{"compound": "HfSbSe4", "space_group": "C2/m", "system": "two-dimensional crystal, 1 layer thick", "method": "optB88-vdW", "cleavage energy [J m⁻²]": 0.36}
{"compound": "niobium sulfide Nb3S4", "space_group": "P-3m1", "system": "two-dimensional crystal, 1 layer thick", "method": "r2SCAN+D3(BJ)-ATM+SOC", "cleavage energy [J m⁻²]": 0.34}
{"compound": "SnGeSeTe", "space_group": "Pm", "system": "sheet, 1 layer", "method": "r2SCAN+rVV10", "cleavage energy [J m⁻²]": 0.53}
{"compound": "CuB2C8N8", "space_group": "C2/m", "system": "two-dimensional crystal, 1 layer thick", "method": "rVV10", "cleavage energy [J m⁻²]": 0.43}